Simulation summary

| Crystal | Symmetry | Method | ΔH<sub>f</sub> [eV/atom] |
|---|---|---|---|
| GaAl4N2Sb3 | R3m | DFT (PBEsol) | 0.03 |
| ReAu<sub>3</sub>Cu | C2/c, monoclinic | DFT (PBEsol) | 0.45 |